{"formula": "TiSi2", "sg": "Fddd", "case": "Al migration by the vacancy mechanism, on Si's site, paired with a vacancy of Si, axes a < b < c", "xc": "r²SCAN", "remark": "not checked against measurements", "solute–vacancy binding enthalpy at 0 K (positive when the pair is bound) [eV]": 0.03}
{"formula": "tetragonal titanium trialuminide", "sg": "I4/mmm", "case": "Pd diffusion by exchange with a vacancy, on Al's site, paired with a vacancy of Al", "xc": "PBEsol on r2SCAN geometries", "remark": "not checked against measurements; the host rearranges differently round the pair and the lone vacancy", "solute–vacancy binding enthalpy at 0 K (positive when the pair is bound) [eV]": 0.39}
{"formula": "Ti5Si3", "sg": "P63/mcm", "case": "Ag migration by the vacancy mechanism, on Ti's site, paired with a vacancy of Ti", "xc": "RPBE on r2SCAN geometries", "remark": "not checked against measurements", "solute–vacancy binding enthalpy at 0 K (positive when the pair is bound) [eV]": 0.22}
{"formula": "hexagonal tantalum mononitride", "sg": "P-6m2", "case": "Cu diffusion by exchange with a vacancy, on N's site, paired with a vacancy of N", "xc": "PBEsol on r2SCAN geometries", "remark": "not checked against measurements; may not be converged with the cell's size", "solute–vacancy binding enthalpy at 0 K (positive when the pair is bound) [eV]": 0.84}
{"formula": "V2AlC", "sg": "P63/mmc", "case": "Co migration by the vacancy mechanism, on Al's site, paired with a vacancy of Al", "xc": "PBEsol on r2SCAN geometries", "remark": "not checked against measurements", "solute–vacancy binding enthalpy at 0 K (positive when the pair is bound) [eV]": -0.07}
{"formula": "Al3Sc", "sg": "Pm-3m", "case": "Cu migration by the vacancy mechanism, on Al's site, paired with a vacancy of Al", "xc": "PBEsol on r2SCAN geometries", "remark": "not checked against measurements", "solute–vacancy binding enthalpy at 0 K (positive when the pair is bound) [eV]": -0.09}
{"formula": "orthorhombic nickel monosilicide", "sg": "Pnma", "case": "Na diffusion by exchange with a vacancy, on Si's site, paired with a vacancy of Si, axes b < a < c", "xc": "r²SCAN", "remark": "not checked against measurements", "solute–vacancy binding enthalpy at 0 K (positive when the pair is bound) [eV]": 0.03}
{"formula": "TiB2", "sg": "P6/mmm", "case": "Cu migration by the vacancy mechanism, on Ti's site, paired with a vacancy of Ti", "xc": "PBEsol on r2SCAN geometries", "remark": "not checked against measurements; may not be converged with the cell's size", "solute–vacancy binding enthalpy at 0 K (positive when the pair is bound) [eV]": -0.12}
{"formula": "cubic hafnium mononitride", "sg": "Fm-3m", "case": "Zn diffusion by exchange with a vacancy, on N's site, paired with a vacancy of N", "xc": "RPBE on r2SCAN geometries", "remark": "not checked against measurements", "solute–vacancy binding enthalpy at 0 K (positive when the pair is bound) [eV]": 0.21}
{"formula": "Mo2C", "sg": "Pbcn", "case": "Ru migration by the vacancy mechanism, on Mo's site, paired with a vacancy of Mo, axes a < c < b", "xc": "optB86b-vdW on r2SCAN geometries", "remark": "not checked against measurements", "solute–vacancy binding enthalpy at 0 K (positive when the pair is bound) [eV]": 0.36}
{"formula": "hexagonal Ti2AlN", "sg": "P63/mmc", "case": "Si diffusion by exchange with a vacancy, on Al's site, paired with a vacancy of Al", "xc": "PBEsol on r2SCAN geometries", "remark": "not checked against measurements", "solute–vacancy binding enthalpy at 0 K (positive when the pair is bound) [eV]": 0.15}
{"formula": "tetragonal copper dialuminide", "sg": "I4/mcm", "case": "Li diffusion by exchange with a vacancy, on Al's site, paired with a vacancy of Al", "xc": "PBEsol on r2SCAN geometries", "remark": "not checked against measurements", "solute–vacancy binding enthalpy at 0 K (positive when the pair is bound) [eV]": 0.52}
{"formula": "trigonal tantalum hemicarbide", "sg": "P-3m1", "case": "Mo diffusion by exchange with a vacancy, on Ta's site, paired with a vacancy of Ta", "xc": "RPBE on r2SCAN geometries", "remark": "not checked against measurements", "solute–vacancy binding enthalpy at 0 K (positive when the pair is bound) [eV]": 0.09}
{"formula": "tetragonal Nb4N3", "sg": "I4/mmm", "case": "W diffusion by exchange with a vacancy, on Nb's site, paired with a vacancy of Nb", "xc": "optB86b-vdW on r2SCAN geometries", "remark": "not checked against measurements", "solute–vacancy binding enthalpy at 0 K (positive when the pair is bound) [eV]": 0.12}
{"formula": "hexagonal niobium mononitride", "sg": "P-6m2", "case": "Ru diffusion by exchange with a vacancy, on Nb's site, paired with a vacancy of Nb", "xc": "r²SCAN", "remark": "not checked against measurements", "solute–vacancy binding enthalpy at 0 K (positive when the pair is bound) [eV]": 0.99}
{"formula": "CoSi2", "sg": "Fm-3m", "case": "Cu migration by the vacancy mechanism, on Si's site, paired with a vacancy of Si", "xc": "RPBE on r2SCAN geometries", "remark": "not checked against measurements; a structure wasn't relaxed in its final electronic state", "solute–vacancy binding enthalpy at 0 K (positive when the pair is bound) [eV]": 0.07}
{"formula": "MoSi2", "sg": "I4/mmm", "case": "Ta migration by the vacancy mechanism, on Mo's site, paired with a vacancy of Mo", "xc": "optB86b-vdW on r2SCAN geometries", "remark": "not checked against measurements; may not be converged with the cell's size; a structure wasn't relaxed in its final electronic state", "solute–vacancy binding enthalpy at 0 K (positive when the pair is bound) [eV]": 0.04}
{"formula": "cubic tantalum monocarbide", "sg": "Fm-3m", "case": "Mo diffusion by exchange with a vacancy, on Ta's site, paired with a vacancy of Ta", "xc": "optB86b-vdW on r2SCAN geometries", "remark": "not checked against measurements", "solute–vacancy binding enthalpy at 0 K (positive when the pair is bound) [eV]": 0.11}
{"formula": "tetragonal TiAlN2", "sg": "I41/amd", "case": "Ru–vacancy pair moving on the N sublattice, an ordered alloy", "xc": "optB86b-vdW on r2SCAN geometries", "remark": "not checked against measurements", "solute–vacancy binding enthalpy at 0 K (positive when the pair is bound) [eV]": 1.16}
{"formula": "tetragonal tungsten disilicide", "sg": "I4/mmm", "case": "Ag diffusion by exchange with a vacancy, on W's site, paired with a vacancy of W", "xc": "RPBE on r2SCAN geometries", "remark": "not checked against measurements; may not be converged with the cell's size", "solute–vacancy binding enthalpy at 0 K (positive when the pair is bound) [eV]": 0.37}
{"formula": "cubic titanium monocarbide", "sg": "Fm-3m", "case": "Cu diffusion by exchange with a vacancy, on C's site, paired with a vacancy of C", "xc": "r²SCAN", "remark": "not checked against measurements", "solute–vacancy binding enthalpy at 0 K (positive when the pair is bound) [eV]": 0.10}
{"formula": "cubic nickel monoaluminide", "sg": "Pm-3m", "case": "Au diffusion by exchange with a vacancy, on Ni's site, paired with a vacancy of Ni", "xc": "r²SCAN", "remark": "not checked against measurements", "solute–vacancy binding enthalpy at 0 K (positive when the pair is bound) [eV]": 0.11}
{"formula": "orthorhombic molybdenum mononitride", "sg": "Pnma", "case": "Ni diffusion by exchange with a vacancy, on Mo's site, paired with a vacancy of Mo, axes b < c < a", "xc": "r²SCAN", "remark": "not checked against measurements; the perfect host can distort, which makes this less sure", "solute–vacancy binding enthalpy at 0 K (positive when the pair is bound) [eV]": 0.21}
{"formula": "cubic zirconium mononitride", "sg": "Fm-3m", "case": "Sn diffusion by exchange with a vacancy, on N's site, paired with a vacancy of N", "xc": "r²SCAN", "remark": "not checked against measurements", "solute–vacancy binding enthalpy at 0 K (positive when the pair is bound) [eV]": 0.22}